Computed values

Crystal; Symmetry; Theory; Magnetization M [μB per atom]
CrF4Rb; P4/mmm; r2SCAN+rVV10; 0.00
C6Eu2FS; P3m1; r²SCAN; 1.37